Simulation summary

DFT-PBEsol run on clean Si(111)-2×2 with adatoms, band of the wag of SiH2 bonded to two Si (one mode per cell) at the reacting site after the step Si2H6(g) → Si2H5* + H* (at an adatom and the nearest rest atom (bare Si and bare Si)), computational cell 1.5 nm² in area (remark: the product may have lower forms) finished: harmonic vibrational frequency = 645 cm-1
DFT (r2SCAN) run on α-quartz SiO2 (P3221), H interstitial paired with C replacing Si, charge +1, C1 symmetry, local vibrational mode: the 4th highest of 6, mostly of atoms other than the defect's H and C (remark: its lab check passed, but had no case like this; may lie within the host's longitudinal optical band) finished: harmonic frequency = 1243 cm-1
r²SCAN+rVV10 run on (0001)-oriented β-Si3N4 with 6.0 NH2 and 6.0 NH surface species per nm², gain peak (mostly the twist of NH2 bonded to Mo and Si) in the infrared difference spectrum (after less before, reacting groups only, field normal to the surface, 20 cm-1 line width) of the step Mo(CO)6 → Mo(CO)5* + CO, computational cell 1.5 nm² in area (remark: such values missed their lab check in r2SCAN+rVV10; the product may have lower forms) finished: harmonic vibrational frequency = 1086 cm-1
RPBE at r²SCAN's lattice run on baddeleyite-type HfO2, O self-interstitial paired with the H interstitial, charge -1, C1 symmetry, local vibrational mode: the 3rd highest of 3, a bend or wag of H across its bond to O (remark: may lie within the host's longitudinal optical band) finished: harmonic frequency = 839 cm-1